Calculated properties

| compound | space group | method | calculated optical absorption edge minus bandgap [eV] |
|---|---|---|---|
| RbAuI3 | C2/m | an independent-particle absorption spectrum (r2SCAN+rVV10, shifted to HSE06's gap) | 0.07 |